Simulation summary

Task: estimate the HSE06 result for a 2D sheet of ordered GeSe0.5Te0.5 (Pmc2_1) (3L) (remark: doubtful: the cells may differ in a second way, such as a distortion that only some of them made, so their differences needn't come from the stated change).
Answer: computed bandgap 0.64 eV

Task: estimate the r²SCANh result for LaH2Br (C2/m).
Answer: computed bandgap 3.30 eV